{"compound": "monoclinic BaPt₂SnSb(010) slab", "space_group": "#11", "method": "DFT-r2SCAN", "remark": "perhaps lowered by a distortion", "surface formation energy [J/m2]": 0.74}